Relaxed structures from a DFT study of an adlayer of CH3CH(CH2)CH3 on Al-terminated NiAl(100)

They can include metastable forms and reference structures, such as a clean host or a free molecule. Learned potentials proposed many of the starting structures, and made any amorphous part.

A slab (Al48C24H54Ni36), relaxed in rev-vdW-DF2 with the first 48 atoms held:
162
Lattice="10.3862 0 0 -3.9947 9.5872 0 0 0 27.5" pbc="T T F"
Al 1.997 0.4 6
Al 5.992 1.198 6
Al -0.399 1.997 6
Al 3.595 2.796 6
Al 7.59 3.595 6
Al 1.198 4.394 6
Al 5.193 5.193 6
Al -1.198 5.992 6
Al 2.796 6.791 6
Al 6.791 7.59 6
Al 0.399 8.389 6
Al 4.394 9.188 6
Ni 0 0 7.44
Ni 3.995 0.799 7.44
Ni 7.989 1.598 7.44
Ni 1.598 2.397 7.44
Ni 5.593 3.196 7.44
Ni -0.799 3.995 7.44
Ni 3.196 4.794 7.44
Ni 7.19 5.593 7.44
Ni 0.799 6.392 7.44
Ni 4.794 7.19 7.44
Ni -1.598 7.989 7.44
Ni 2.397 8.788 7.44
Al 1.997 0.4 8.881
Al 5.992 1.198 8.881
Al -0.399 1.997 8.881
Al 3.595 2.796 8.881
Al 7.59 3.595 8.881
Al 1.198 4.394 8.881
Al 5.193 5.193 8.881
Al -1.198 5.992 8.881
Al 2.796 6.791 8.881
Al 6.791 7.59 8.881
Al 0.399 8.389 8.881
Al 4.394 9.188 8.881
Ni 0 0 10.321
Ni 3.995 0.799 10.321
Ni 7.989 1.598 10.321
Ni 1.598 2.397 10.321
Ni 5.593 3.196 10.321
Ni -0.799 3.995 10.321
Ni 3.196 4.794 10.321
Ni 7.19 5.593 10.321
Ni 0.799 6.392 10.321
Ni 4.794 7.19 10.321
Ni -1.598 7.989 10.321
Ni 2.397 8.788 10.321
Al 1.178 4.352 11.703
Al 5.204 5.177 11.725
Al -1.233 6 11.743
Al 2.78 6.807 11.704
Al 6.798 7.581 11.721
Al 0.424 8.419 11.744
Al 2.035 0.403 11.774
Al 5.98 1.217 11.792
Al -0.398 2 11.758
Al 3.622 2.778 11.79
Al 7.55 3.551 11.786
Al 4.419 9.248 11.786
Ni -0.955 4.038 13.244
Ni 3.171 4.763 13.157
Ni 0.696 6.322 13.16
Ni 4.765 7.247 13.161
Ni -1.567 8.026 13.236
Ni -3.882 9.563 13.242
Ni 1.728 2.271 13.337
Ni 7.239 5.498 13.268
Ni 2.481 8.932 13.266
Ni 4.015 0.868 13.387
Ni 7.88 1.63 13.409
Ni 5.597 3.12 13.395
Al -0.395 1.992 14.426
Al 1.137 4.323 14.358
Al 5.175 5.237 14.396
Al 2.732 6.809 14.361
Al 6.795 7.526 14.431
Al 0.466 8.354 14.437
Al -1.196 6.058 14.708
Al 4.526 9.169 14.734
Al 2.05 0.335 14.907
Al 5.951 1.145 14.935
Al 3.579 2.959 14.875
Al 7.592 3.591 14.921
H -0.419 3.967 16.277
H 1.388 4.163 16.323
H 2.828 5.729 16.257
H 1.475 8.923 16.492
H 5.825 6.818 16.575
H 1.648 1.856 16.745
C -0.963 6.39 16.696
C 4.351 8.986 16.738
C 5.378 0.405 16.813
H 4.295 0.593 16.765
H -0.888 7.487 16.807
H -3.213 7.978 16.761
H 3.45 8.356 16.828
H 0.49 0.582 16.853
C 1.575 0.764 16.89
C 3.79 3.238 16.919
H 4.886 3.294 16.939
C 0.43 4.3 16.889
H 4.478 5.861 16.898
H 8.004 0.416 16.969
C 7.222 3.676 16.959
H 6.515 4.529 16.98
H 6.592 2.777 17.075
H 1.106 6.33 17.052
C 3.431 5.7 17.185
H -1.903 6.107 17.19
C 6.324 7.496 17.284
H 3.564 2.277 17.388
C 0.243 5.738 17.39
H 9.292 1.983 17.739
H 0.534 3.549 17.68
C 3.286 4.357 17.85
H 3.122 6.538 17.815
C 5.367 8.56 17.809
H -1.458 4.462 17.963
H 5.972 9.445 18.036
H 2.231 4.2 18.069
H 6.765 6.864 18.063
H 3.233 0.659 18.225
C 8.126 3.776 18.203
C 5.852 0.394 18.295
H 6.942 0.433 18.287
C 2.151 0.525 18.323
H 1.918 7.814 18.406
H -1.707 7.907 18.47
C 8.775 2.457 18.588
H 5.556 2.503 18.785
C 0.256 5.765 18.942
H 0.392 8.523 18.932
C 1.476 8.658 18.946
H 8.034 1.747 18.978
H 1.715 2.6 18.963
C -2.013 8.775 19.053
C 5.405 1.517 19.222
C 3.942 4.444 19.235
H 5.006 4.695 19.163
H 4.095 7.326 19.15
C 4.773 8.184 19.18
C 1.662 1.572 19.337
H 7.027 5.364 19.261
H 1.279 5.882 19.33
H -0.344 6.586 19.349
H -0.875 2.622 19.388
H -0.134 4.832 19.369
H -3.042 8.626 19.396
H 4.351 1.431 19.512
C 7.481 4.383 19.461
H 0.623 1.362 19.627
H 4.225 9.032 19.614
H 3.839 3.512 19.802
H 3.454 5.24 19.823
H 6.716 3.733 19.899
H 5.578 7.924 19.887
H 1.813 8.605 19.995
H -1.394 8.802 19.965
H 5.993 1.464 20.155
H 8.253 4.537 20.233
H 2.265 1.522 20.259

A slab (Al48C28H63Ni36), relaxed in rev-vdW-DF2 with the first 48 atoms held:
175
Lattice="10.3862 0 0 -3.9947 9.5872 0 0 0 27.5" pbc="T T F"
Al 1.997 0.4 6
Al 5.992 1.198 6
Al -0.399 1.997 6
Al 3.595 2.796 6
Al 7.59 3.595 6
Al 1.198 4.394 6
Al 5.193 5.193 6
Al -1.198 5.992 6
Al 2.796 6.791 6
Al 6.791 7.59 6
Al 0.399 8.389 6
Al 4.394 9.188 6
Ni 0 0 7.44
Ni 3.995 0.799 7.44
Ni 7.989 1.598 7.44
Ni 1.598 2.397 7.44
Ni 5.593 3.196 7.44
Ni -0.799 3.995 7.44
Ni 3.196 4.794 7.44
Ni 7.19 5.593 7.44
Ni 0.799 6.392 7.44
Ni 4.794 7.19 7.44
Ni -1.598 7.989 7.44
Ni 2.397 8.788 7.44
Al 1.997 0.4 8.881
Al 5.992 1.198 8.881
Al -0.399 1.997 8.881
Al 3.595 2.796 8.881
Al 7.59 3.595 8.881
Al 1.198 4.394 8.881
Al 5.193 5.193 8.881
Al -1.198 5.992 8.881
Al 2.796 6.791 8.881
Al 6.791 7.59 8.881
Al 0.399 8.389 8.881
Al 4.394 9.188 8.881
Ni 0 0 10.321
Ni 3.995 0.799 10.321
Ni 7.989 1.598 10.321
Ni 1.598 2.397 10.321
Ni 5.593 3.196 10.321
Ni -0.799 3.995 10.321
Ni 3.196 4.794 10.321
Ni 7.19 5.593 10.321
Ni 0.799 6.392 10.321
Ni 4.794 7.19 10.321
Ni -1.598 7.989 10.321
Ni 2.397 8.788 10.321
Al 2.022 0.388 11.743
Al -0.422 2.005 11.669
Al 3.629 2.8 11.704
Al 1.202 4.405 11.736
Al 2.783 6.807 11.713
Al 6.789 7.569 11.726
Al 0.404 8.387 11.73
Al 5.967 1.218 11.758
Al 7.592 3.587 11.781
Al 5.234 5.158 11.773
Al -1.242 6.029 11.772
Al 4.4 9.167 11.77
Ni 1.634 2.377 13.092
Ni 4.016 0.797 13.235
Ni 7.874 1.548 13.223
Ni -0.836 4.119 13.217
Ni 3.263 4.811 13.152
Ni 0.709 6.361 13.226
Ni 4.802 7.066 13.241
Ni 2.393 8.891 13.234
Ni -3.948 9.582 13.178
Ni 7.177 5.528 13.337
Ni -1.605 8.057 13.265
Ni 5.679 3.179 13.353
Al -0.435 2.024 14.252
Al 3.599 2.809 14.395
Al 2.749 6.791 14.393
Al 6.775 7.591 14.432
Al 1.211 4.358 14.514
Al 0.422 8.39 14.452
Al 4.411 9.095 14.605
Al 7.705 3.571 14.728
Al 1.986 0.537 14.751
Al -1.218 6.121 14.832
Al 5.226 5.107 14.917
Al 5.973 1.203 14.956
H 9.141 1.363 15.88
H 0.358 2.366 15.889
H 2.799 3.876 16.388
C 1.72 4.084 16.424
H 2.133 7.148 16.413
H 6.826 8.293 16.378
C -0.461 1.874 16.46
H 5.589 6.972 16.522
C 4.158 9.141 16.619
H 3.353 0.552 16.736
C 7.923 3.252 16.72
H 3.476 5.974 16.698
H 0.204 8.021 16.703
C 2.265 0.517 16.808
H 7.795 0.571 16.782
H 7.723 5.977 16.81
H 3.255 8.547 16.785
H 5.074 0.069 16.948
H 0.09 1.067 16.913
H 7.247 2.411 16.911
H 1.334 3.191 16.91
H 0.551 5.761 16.907
C -1.576 6.114 16.882
H -1.937 9.034 16.885
H 5.809 3.766 17.002
H 4.149 4.096 17.015
C 5.117 4.605 17.027
C 5.556 1.04 17.073
H 4.742 1.775 17.102
C 2.531 6.364 17.096
C 6.137 7.75 17.071
H -0.465 3.798 17.224
H -1.216 5.136 17.179
C -1.112 2.923 17.324
H 7.505 4.1 17.252
C 1.461 5.302 17.303
C 5.21 8.78 17.666
H 6.769 7.258 17.801
C 0.013 7.883 17.79
H 9.816 0.073 17.854
H 2.782 6.916 18.006
C -1.257 7.119 18.008
H -2.042 7.867 17.955
H 1.057 1.855 18.081
H 3.371 2.797 18.13
C 1.898 1.169 18.187
H 4.891 6.387 18.176
H 0.87 7.38 18.218
H -0.057 8.867 18.244
H 7.314 0.853 18.337
C 5.167 5.361 18.405
C 6.248 1.009 18.502
H 7.363 5.461 18.536
H 6.283 3.169 18.707
C 3.015 1.997 18.782
C 9.238 2.615 18.828
C 1.126 4.951 18.765
H 0.052 4.814 18.865
H 3.854 1.347 19.015
H 3.178 4.745 19.02
H 8.758 1.657 19.05
H 1.582 4.013 19.09
C 4.744 8.444 19.097
H -3.17 9.002 19.055
C 6.483 5.441 19.172
H 3.91 7.742 19.166
H 2.035 8.478 19.157
C 1.515 0.21 19.331
C 6.146 2.287 19.319
H -0.148 2.592 19.276
H 8.67 3.4 19.346
C 4.141 4.951 19.458
H 1.419 5.734 19.478
C -1.266 6.691 19.519
C 1.868 9.494 19.513
H 4.441 9.356 19.624
H 2.684 2.451 19.73
H -1.401 5.621 19.697
H 5.573 8.02 19.68
H 5.188 2.363 19.839
H 6.485 6.349 19.787
H -1.583 9.328 19.76
H 6.606 4.614 19.881
H 0.829 9.57 19.861
H 4.449 4.071 20.031
H -0.324 6.983 20.005
H 1.041 0.787 20.143
H 6.919 2.289 20.102
H -2.067 7.204 20.065
H 4.016 5.774 20.185
H 6.491 0.045 20.408

A slab (Al48C28H63Ni36), relaxed in rev-vdW-DF2 with the first 48 atoms held:
175
Lattice="10.3862 0 0 -3.9947 9.5872 0 0 0 27.5" pbc="T T F"
Al 1.997 0.4 6
Al 5.992 1.198 6
Al -0.399 1.997 6
Al 3.595 2.796 6
Al 7.59 3.595 6
Al 1.198 4.394 6
Al 5.193 5.193 6
Al -1.198 5.992 6
Al 2.796 6.791 6
Al 6.791 7.59 6
Al 0.399 8.389 6
Al 4.394 9.188 6
Ni 0 0 7.44
Ni 3.995 0.799 7.44
Ni 7.989 1.598 7.44
Ni 1.598 2.397 7.44
Ni 5.593 3.196 7.44
Ni -0.799 3.995 7.44
Ni 3.196 4.794 7.44
Ni 7.19 5.593 7.44
Ni 0.799 6.392 7.44
Ni 4.794 7.19 7.44
Ni -1.598 7.989 7.44
Ni 2.397 8.788 7.44
Al 1.997 0.4 8.881
Al 5.992 1.198 8.881
Al -0.399 1.997 8.881
Al 3.595 2.796 8.881
Al 7.59 3.595 8.881
Al 1.198 4.394 8.881
Al 5.193 5.193 8.881
Al -1.198 5.992 8.881
Al 2.796 6.791 8.881
Al 6.791 7.59 8.881
Al 0.399 8.389 8.881
Al 4.394 9.188 8.881
Ni 0 0 10.321
Ni 3.995 0.799 10.321
Ni 7.989 1.598 10.321
Ni 1.598 2.397 10.321
Ni 5.593 3.196 10.321
Ni -0.799 3.995 10.321
Ni 3.196 4.794 10.321
Ni 7.19 5.593 10.321
Ni 0.799 6.392 10.321
Ni 4.794 7.19 10.321
Ni -1.598 7.989 10.321
Ni 2.397 8.788 10.321
Al 2.007 0.43 11.729
Al -0.424 1.998 11.717
Al 3.632 2.806 11.723
Al 1.198 4.381 11.741
Al -1.26 5.993 11.748
Al 2.803 6.808 11.703
Al 6.779 7.559 11.714
Al 0.422 8.403 11.69
Al 5.993 1.238 11.778
Al 7.574 3.568 11.781
Al 5.214 5.143 11.782
Al 4.407 9.189 11.794
Ni 0.735 6.364 13.132
Ni -1.586 8.09 13.137
Ni 4.024 0.825 13.214
Ni 1.635 2.391 13.161
Ni -0.867 4.036 13.214
Ni 3.24 4.812 13.18
Ni -3.93 9.567 13.208
Ni 7.893 1.605 13.319
Ni 4.819 7.074 13.259
Ni 2.422 8.919 13.259
Ni 7.089 5.411 13.356
Ni 5.724 3.161 13.475
Al -0.382 1.994 14.384
Al 3.605 2.817 14.433
Al 2.766 6.805 14.366
Al 6.827 7.538 14.389
Al 0.415 8.386 14.368
Al 1.185 4.406 14.541
Al -1.245 6.072 14.53
Al 4.457 9.153 14.638
Al 2.047 0.454 14.73
Al 5.929 1.147 14.983
Al 7.785 3.532 14.955
Al 5.172 5.081 15.034
H 0.476 7.408 16.035
H 2.213 7.272 16.201
H -0.319 9.08 16.192
H 6.615 8.189 16.288
C 1.507 4.283 16.496
C -1.656 6.326 16.467
H 1.567 1.909 16.578
H 2.468 3.757 16.616
H 7.649 6.171 16.552
C 4.156 9.316 16.615
H 0.734 0.421 16.749
H 7.971 0.806 16.713
H 3.502 6.082 16.662
H 5.442 6.889 16.733
C 0.015 8.158 16.708
C 1.743 0.843 16.759
H -0.685 1.868 16.817
H 3.174 8.875 16.805
H 0.773 3.577 16.886
H -1.242 5.41 16.88
H 4.36 0.928 17.001
C 5.392 1.284 17.035
H 5.247 2.367 16.987
C 7.835 3.561 17.039
C 2.559 6.546 16.971
C 6.007 7.743 17.115
H 3.911 4.266 17.246
H 7.216 4.43 17.233
H 0.521 6.009 17.18
H 7.221 2.685 17.276
H 5.582 3.829 17.295
C 4.921 4.687 17.284
C -1.209 7.499 17.32
H -1.99 8.258 17.265
C 1.488 5.542 17.352
H 0.802 8.469 17.385
H -0.609 4.276 17.693
C 5.173 8.864 17.654
H 9.887 0.085 17.764
H 2.804 7.217 17.799
H 6.737 7.392 17.834
C -0.743 2.184 17.874
C -1.349 3.534 17.997
H 3.224 0.135 18.207
C 2.31 0.735 18.219
H 3.475 2.585 18.201
H 7.109 0.871 18.287
H 0.249 2.13 18.313
C 6.036 0.994 18.447
H 8.989 1.491 18.407
H 7.235 5.829 18.389
H 4.619 6.418 18.523
C 5.066 5.434 18.663
C 2.692 2.091 18.783
H 1.825 2.756 18.826
C 1.58 5.258 18.845
C -1.001 7.137 18.8
H 1.731 8.385 18.826
H -0.502 6.177 18.906
H 6.108 3.112 19.025
H 2.472 4.685 19.045
H -3.01 8.732 19.033
C 4.679 8.649 19.099
H 0.731 4.669 19.205
C 6.494 5.625 19.156
H 3.79 8.017 19.184
C 1.423 0.103 19.311
H -1.949 7.06 19.333
H -0.404 7.881 19.334
C 1.591 9.371 19.279
H 1.626 6.182 19.443
C 5.899 2.136 19.458
C -1.497 3.725 19.529
H 8.422 0.024 19.57
H 0.609 0.768 19.626
H 0.539 9.476 19.572
H 6.819 4.724 19.67
H 5.464 8.196 19.719
H 3.046 1.97 19.817
H 3.797 3.95 19.806
H 4.903 2.161 19.904
H 8.082 3.118 19.945
H -1.629 4.76 19.853
H 6.525 6.431 19.908
H -0.569 3.361 20.003
C 4.378 4.858 19.955
H 2.17 9.36 20.216
H -1.949 9.513 20.203
H 6.601 1.966 20.29
H 3.727 5.613 20.417
H 5.139 4.602 20.706

A slab (Al48C28H63Ni36), relaxed in rev-vdW-DF2 with the first 48 atoms held:
175
Lattice="10.3862 0 0 -3.9947 9.5872 0 0 0 27.5" pbc="T T F"
Al 1.997 0.4 6
Al 5.992 1.198 6
Al -0.399 1.997 6
Al 3.595 2.796 6
Al 7.59 3.595 6
Al 1.198 4.394 6
Al 5.193 5.193 6
Al -1.198 5.992 6
Al 2.796 6.791 6
Al 6.791 7.59 6
Al 0.399 8.389 6
Al 4.394 9.188 6
Ni 0 0 7.44
Ni 3.995 0.799 7.44
Ni 7.989 1.598 7.44
Ni 1.598 2.397 7.44
Ni 5.593 3.196 7.44
Ni -0.799 3.995 7.44
Ni 3.196 4.794 7.44
Ni 7.19 5.593 7.44
Ni 0.799 6.392 7.44
Ni 4.794 7.19 7.44
Ni -1.598 7.989 7.44
Ni 2.397 8.788 7.44
Al 1.997 0.4 8.881
Al 5.992 1.198 8.881
Al -0.399 1.997 8.881
Al 3.595 2.796 8.881
Al 7.59 3.595 8.881
Al 1.198 4.394 8.881
Al 5.193 5.193 8.881
Al -1.198 5.992 8.881
Al 2.796 6.791 8.881
Al 6.791 7.59 8.881
Al 0.399 8.389 8.881
Al 4.394 9.188 8.881
Ni 0 0 10.321
Ni 3.995 0.799 10.321
Ni 7.989 1.598 10.321
Ni 1.598 2.397 10.321
Ni 5.593 3.196 10.321
Ni -0.799 3.995 10.321
Ni 3.196 4.794 10.321
Ni 7.19 5.593 10.321
Ni 0.799 6.392 10.321
Ni 4.794 7.19 10.321
Ni -1.598 7.989 10.321
Ni 2.397 8.788 10.321
Al 2.013 0.44 11.749
Al -0.414 1.998 11.712
Al 3.614 2.796 11.723
Al -1.239 6.003 11.742
Al 2.788 6.803 11.701
Al 6.794 7.582 11.705
Al 0.417 8.389 11.706
Al 5.988 1.222 11.753
Al 7.598 3.571 11.768
Al 1.203 4.38 11.752
Al 5.185 5.153 11.754
Al 4.414 9.188 11.78
Ni 0.09 0.005 13.246
Ni 4.049 0.794 13.23
Ni 1.603 2.419 13.209
Ni -0.806 4.045 13.22
Ni 3.205 4.793 13.204
Ni 7.106 5.482 13.234
Ni 0.743 6.319 13.172
Ni 4.801 7.109 13.175
Ni -1.583 8.109 13.177
Ni 2.418 8.898 13.228
Ni 7.893 1.582 13.282
Ni 5.66 3.183 13.305
Al -0.43 1.997 14.37
Al 3.612 2.801 14.429
Al 2.769 6.814 14.367
Al 6.793 7.55 14.376
Al 0.441 8.351 14.411
Al -1.262 6.078 14.514
Al 4.429 9.144 14.627
Al 1.221 4.415 14.739
Al 2.108 0.492 14.781
Al 7.682 3.588 14.774
Al 5.165 5.125 14.839
Al 5.979 1.246 14.89
H 0.583 7.251 16.208
H 7.044 7.987 16.233
H -0.51 2.195 16.332
H -0.276 8.876 16.365
H 1.204 1.683 16.528
C -1.609 6.166 16.457
H 5.742 6.727 16.493
H 7.733 5.895 16.572
H 2.247 6.656 16.575
H 3.738 7.7 16.596
C 4.187 8.7 16.584
H -1.081 5.253 16.737
H 1.673 9.371 16.692
C 1.844 0.845 16.822
C 7.542 3.529 16.82
C 1.389 4.153 16.775
H 3.751 4.672 16.79
C 5.588 0.849 16.917
H 8.481 1.287 16.906
H 6.816 2.719 16.929
H 2.34 3.616 16.916
H 5.103 3.608 16.876
C 4.842 4.676 16.895
C 6.297 7.555 16.946
C 0.032 7.94 16.873
H 4.507 1.048 16.953
H 0.634 3.39 16.951
H 3.438 9.366 16.995
H 1.14 0.049 17.07
H 7.005 4.433 17.067
C 9.268 1.962 17.235
H 5.982 9.562 17.231
C -1.214 7.28 17.401
H -1.947 8.078 17.351
C 5.425 8.659 17.444
H 0.272 5.724 17.595
C 2.247 6.332 17.635
H 0.744 8.246 17.628
H -0.913 4.008 17.669
H 6.914 7.141 17.733
C 8.704 3.237 17.764
C 1.221 5.26 17.829
H 3.246 6.017 17.849
H -0.443 1.475 17.924
H 3.206 2.059 18.002
C 2.431 1.302 18.189
H 7.233 1.326 18.248
H 4.819 6.362 18.195
C 5.082 5.311 18.329
H 2.043 7.2 18.257
C 6.186 1.034 18.359
H 7.298 5.562 18.449
H 5.564 3.076 18.616
H 0.84 2.748 18.689
H -0.213 9.232 18.654
C -1.166 6.86 18.894
H 2.832 8.58 18.866
H 3.419 4.047 18.991
H -1.152 5.778 19.008
C 5.3 8.659 18.976
C 2.955 0.192 19.076
C 1.39 1.924 19.124
C 5.505 2.134 19.147
C 6.425 5.348 19.056
H 8.863 0.017 19.331
H 4.459 1.913 19.341
C 8.55 3.101 19.306
C 1.09 4.935 19.341
H -1.865 9.091 19.281
C 2.26 9.4 19.296
C 4.117 4.77 19.414
H -2.05 7.214 19.439
H -0.293 7.263 19.42
H 4.684 7.845 19.383
H 6.302 8.566 19.426
H 0.682 1.152 19.464
H 7.698 2.508 19.63
H 6.612 4.407 19.566
H 0.125 4.487 19.585
H 1.284 9.026 19.622
H -0.943 2.605 19.706
H 1.85 4.278 19.744
H 8.485 4.072 19.808
H 6.358 6.12 19.841
H 3.546 5.586 19.876
H 1.158 5.877 19.906
H 1.896 2.293 20.03
H 3.271 0.584 20.054
H 5.971 2.262 20.137
H 6.786 0.119 20.213
H 4.655 4.267 20.226

A slab (Al48C28H63Ni36), relaxed in rev-vdW-DF2 with the first 48 atoms held:
175
Lattice="10.3862 0 0 -3.9947 9.5872 0 0 0 27.5" pbc="T T F"
Al 1.997 0.4 6
Al 5.992 1.198 6
Al -0.399 1.997 6
Al 3.595 2.796 6
Al 7.59 3.595 6
Al 1.198 4.394 6
Al 5.193 5.193 6
Al -1.198 5.992 6
Al 2.796 6.791 6
Al 6.791 7.59 6
Al 0.399 8.389 6
Al 4.394 9.188 6
Ni 0 0 7.44
Ni 3.995 0.799 7.44
Ni 7.989 1.598 7.44
Ni 1.598 2.397 7.44
Ni 5.593 3.196 7.44
Ni -0.799 3.995 7.44
Ni 3.196 4.794 7.44
Ni 7.19 5.593 7.44
Ni 0.799 6.392 7.44
Ni 4.794 7.19 7.44
Ni -1.598 7.989 7.44
Ni 2.397 8.788 7.44
Al 1.997 0.4 8.881
Al 5.992 1.198 8.881
Al -0.399 1.997 8.881
Al 3.595 2.796 8.881
Al 7.59 3.595 8.881
Al 1.198 4.394 8.881
Al 5.193 5.193 8.881
Al -1.198 5.992 8.881
Al 2.796 6.791 8.881
Al 6.791 7.59 8.881
Al 0.399 8.389 8.881
Al 4.394 9.188 8.881
Ni 0 0 10.321
Ni 3.995 0.799 10.321
Ni 7.989 1.598 10.321
Ni 1.598 2.397 10.321
Ni 5.593 3.196 10.321
Ni -0.799 3.995 10.321
Ni 3.196 4.794 10.321
Ni 7.19 5.593 10.321
Ni 0.799 6.392 10.321
Ni 4.794 7.19 10.321
Ni -1.598 7.989 10.321
Ni 2.397 8.788 10.321
Al 2.007 0.429 11.739
Al -0.421 1.999 11.71
Al 3.615 2.801 11.725
Al -1.242 5.989 11.738
Al 2.799 6.806 11.703
Al 6.786 7.572 11.703
Al 0.423 8.392 11.694
Al 5.982 1.235 11.761
Al 7.586 3.575 11.774
Al 1.214 4.378 11.752
Al 5.196 5.16 11.766
Al 4.401 9.188 11.78
Ni 0.749 6.331 13.149
Ni -1.574 8.057 13.129
Ni 4.025 0.798 13.208
Ni 1.598 2.398 13.21
Ni -0.807 4.03 13.207
Ni 3.244 4.808 13.197
Ni 4.818 7.121 13.223
Ni 2.411 8.918 13.239
Ni -3.942 9.578 13.214
Ni 7.873 1.593 13.288
Ni 7.106 5.481 13.266
Ni 5.662 3.197 13.368
Al -0.431 1.979 14.377
Al 3.598 2.81 14.423
Al 2.776 6.815 14.361
Al 6.824 7.563 14.384
Al 0.441 8.342 14.388
Al -1.242 6.052 14.53
Al 4.416 9.157 14.636
Al 2.083 0.396 14.692
Al 1.224 4.434 14.676
Al 7.68 3.571 14.775
Al 5.882 1.175 14.95
Al 5.192 5.178 14.957
H -0.088 2.722 16.097
H -0.309 8.891 16.116
H 0.674 7.299 16.18
H 6.652 8.372 16.31
H 9.129 1.388 16.535
H 1.837 1.807 16.508
H 7.67 6.146 16.546
C -1.629 6.264 16.471
H 2.6 6.677 16.503
H 5.519 7.012 16.621
C 4.042 9.168 16.622
H 0.836 0.41 16.683
C 1.879 0.732 16.725
H 2.637 3.963 16.686
C 1.581 4.272 16.686
C 0.086 8.049 16.735
H 3.197 8.48 16.738
H 7.578 0.56 16.789
C 7.713 3.454 16.817
H 4.307 0.799 16.947
C -0.623 2.191 16.916
H -1.243 5.322 16.855
C 5.275 1.293 17.015
H 4.981 2.35 16.965
H 7.046 2.601 16.984
H 1.089 3.389 17.07
H 5.458 3.832 17.086
H 3.958 4.652 17.088
C 5.034 4.832 17.097
C 6.051 7.848 17.088
H 7.191 4.335 17.168
C -1.145 7.407 17.349
H -1.909 8.183 17.29
H 0.772 8.54 17.417
H 0.162 1.781 17.538
H 0.403 5.829 17.472
C 8.964 3.216 17.638
C 2.405 6.454 17.577
H -0.809 4.123 17.679
C 1.362 5.384 17.717
C 5.104 8.871 17.677
H 9.697 0.179 17.822
H 6.773 7.445 17.792
H 3.358 6.163 17.988
H 2.114 7.385 18.052
C 2.331 0.641 18.226
H 3.357 2.577 18.172
H 3.233 0.033 18.314
H 6.987 0.893 18.302
H 7.494 5.782 18.377
H 5.004 6.536 18.381
C 5.92 1.084 18.453
C 5.301 5.5 18.505
C 2.628 2.025 18.771
H 1.698 2.597 18.795
H 6.13 3.222 18.813
C -0.955 7.057 18.848
H -0.958 5.978 19.02
H 1.578 8.534 19.046
H -3.082 8.697 19.002
C 8.856 2.772 19.108
C 6.708 5.578 19.097
C 4.605 8.568 19.108
C 1.327 0.084 19.249
H 8.316 1.828 19.217
C 1.246 4.972 19.199
H -0.015 7.449 19.247
H 3.76 7.876 19.154
C 5.833 2.321 19.34
H 0.488 0.775 19.41
H 3.772 4.168 19.369
H 0.306 4.449 19.403
C 1.463 9.555 19.409
H -0.519 2.611 19.509
H 2.054 4.332 19.536
H -1.75 7.466 19.474
H 6.979 4.663 19.629
H 4.281 9.497 19.595
H 4.421 0.103 19.742
H 4.824 2.454 19.727
H 8.377 3.522 19.746
C 4.41 4.995 19.672
H 5.41 8.158 19.735
H 2.986 1.962 19.811
H 1.263 5.865 19.842
H 6.72 6.38 19.856
H 3.768 5.798 20.062
H 6.489 2.207 20.217
H -2.156 9.575 20.222
H 6.082 0.028 20.314
H 5.018 4.639 20.515
